According to rev-vdW-DF2, the reaction MoCl2* + H* → MoCl* + HCl* on Mo(321) (remark: this method puts whole depositions too far uphill) has a reaction energy (each species adsorbed separately) of 2.42 eV.
At the r2SCAN+rVV10 level, the reaction Ru(EtCp)2 → C14H17Ru* + H* (by C-H scission, with the H going to the surface's O; Ru(EtCp)2 = bis(ethylcyclopentadienyl)ruthenium) on 0.25 ML O(hcp)/Ru(0001) in the (2×2) phase (1.01 nm² cell) (remark: not checked against measurements) shows a reaction energy (from the separated reactants to the adsorbed products, with the surface annealed) of -1.55 eV.